First-principles data

O3 Rh2 (R-3c) by optB86b-vdW → volume 11 A^3/atom
rock-salt SnTe by BLYP → lattice parameter a 6.598 Å [measured: a = 6.298 Å (cubic)]